Calculated properties

Within GGA-PBE, InCa₂N(001) [No. 63] (7.5 Å thick layer) is found to have a D(E_F) of 0.616 states/eV per atom.
ilmenite lithium niobate(0001) (4.6 Å thick layer) was studied in DFT-LDA, where its average nearest-neighbour interatomic distance equals 1.889 Å, its vertical distance between the film's topmost and bottommost nuclei equals 3.077 Å and its minimum distance between any two atoms equals 1.886 Å.
Within MACE-MPA-0 (machine-learned potential), CdMgZn2O4 [Pm] is found to have a bulk modulus of 108 GPa.
FeSi-type osmium monosilicide(001) (7.1 Å thick layer) was studied in r²SCAN (remark: doubtful: it includes the strain energy of another functional's geometry), where its specific surface energy equals 2.8 J/m2.
The Al_Si defect (site 3 of 5) in ordered W₀.₆Mo₀.₄Si₂ [No. 12] (doped with 5% aluminum) was studied in GGA-PBE (remark: doubtful), where its N(E) within ~0.4 eV of E_F equals 0.152 states/eV per atom.
Within GGA-PBE, ordered GaAs₀.₅Sb₀.₅(010) [No. 26] (14.6 Å thick layer) is found to have an IP of 4.4 eV.
The Li_Ga defect in GaCo₃ [No. 194] (1 of 6 replaced) was studied in GGA-PBEsol, where its N(E) within ~0.4 eV of E_F equals 1.288 states/eV per atom, its spin polarisation near the Fermi level equals -67.34 %, its cell spin magnetic moment equals 23.89 μB and its largest single-site spin moment (m_max) equals 1.399 μB.
The Mo_Te[0] defect (next to 3 Mo) in ordered W₀.₅Mo₀.₅SeTe [No. 156] (24-atom supercell, referenced to the pure elements) was studied in DFT-LDA (remark: doubtful: it includes the strain energy of another functional's geometry), where its E_form equals 4.7 eV.
Within PBE+D3(BJ), RhAsI [P3m1] is found to have an enthalpy of formation of -0.3 eV per atom.
Within GGA-PBEsol, a neutral N vacancy (site 1 of 2) in Ti4CN3 [Cmmm] (32-atom cell, from the pure elements) is found to have an E_form of 2.9 eV.
A two-dimensional structure of BSb (boron antimonide) [No. 42] (2-layer slab) was studied in DFT-LDA (remark: doubtful: the cell's symmetry or starting geometry may have kept it from a lower structure), where its electron work function equals 4.6 eV.
Within GGA-PBEsol, cubic zirconium nitride(110) (8.1 Å thick layer) is found to have an electron work function of 3.0 eV. Measurements on ZrN (Fm-3m) find a work function of 3.9 eV.
Within GFN1-xTB (tight binding), Si2GeC [P-4m2] is found to have a θ_D^el of 560.9 K.
Within TPSS, the Ru_Pt[0] defect in PtRu₃ [No. 221] (Pt-rich environment, 32 atoms per supercell) (remark: doubtful: it includes the strain energy of another functional's geometry) is found to have an E_form of 0.1 eV.
CuLiS(101) [No. 131] (12.7 Å thick layer) was studied in PBEsol+U (remark: doubtful: it includes the strain energy of another functional's geometry), where its specific surface energy equals 0.4 J/m2.
zincblende aluminum phosphide(110) (11.7 Å thick layer) was studied in r²SCAN (remark: doubtful: it includes the strain energy of another functional's geometry), where its specific surface energy equals 1.0 J/m2.